Computed values

We ran DFT (r2SCAN) on YCoSiN (P4/nmm) and found that its shortest Si–N distance is 1.76 Å, its shortest Co–Si distance is 2.20 Å and its shortest Y–N distance is 2.30 Å.